Calculated properties

compound  space group  case  method  remark  top zone-centre optical mode [cm⁻¹]
CrOI  -  2D sheet  PBEsol  not the ground state; without LO-TO splitting  569
PbAlS₂F  P4/mmm, no. 123  [001], [100] shear strain component = +6.75%  PBEsol  without LO-TO splitting  463